Calculated properties

monoclinic Nb2Ta2C5 [Cm, monoclinic], -2.4% (001) biaxial strain / DFT (PBEsol) / mean density of states in a window of roughly ±0.2 eV centred on E_F: 0.391 states/eV per atom / strain-induced change in total energy: 26.89 meV atom⁻¹ / average of the two in-plane principal stresses (tension taken as positive): -15.15 GPa
tetragonal NiCaO2 [P4/mmm, tetragonal], at p = 4 GPa / SevenNet-l3i5 (machine-learned potential) / V/N: 11 Å³/atom
tetragonal In2ScYN4 [I-4m2, tetragonal] / HSE06 hybrid DFT / calculated E_gap: 2.2 eV
Zr3TaGe2 [P-3m1] / r2SCAN meta-GGA / ΔH_f: -0.5 eV/atom